DFT results

r²SCAN+rVV10 run on trimethylindium (TMI) on pristine GaSb(110), coverage 0.63 per nm², reacted: split into InC2H6 (on Sb) and CH3 (on Ga), 1 In-C bond opened finished: nonlocal dispersion term of the adsorption energy = -0.44 eV
r²SCAN+rVV10 run on Zr(NEtMe)4 adsorbed on bare rutile SnO2(110), non-dissociative adsorption, θ = 0.58 nm⁻² (remark: the gap nearly closes, so it's sensitive to the cell and method; at best metastable, as a reacted form is lower in r2SCAN+rVV10) finished: nonlocal dispersion term of the adsorption energy = -1.16 eV